An O atom (bonded to 4 In at 2.11 to 2.31 Å) in a-InGaO (In:Ga = 3:1) (defect-free, quenched sample 5) was studied in r2SCAN meta-GGA (remark: such values missed their lab check; a learned potential made the glass), where its ¹⁷O quadrupole coupling constant (C_Q) equals -2.26 MHz and its quadrupolar asymmetry parameter ηQ equals 0.80.